1. tetragonal Zr2TiSnO8 (space group I-4m2): PBE (remark: doubtful: the cell and its end members may not have kept one structure) ZrSnO4–ZrTiO4 mixing energy (I41/amd endmembers as reference) 9.463 meV atom⁻¹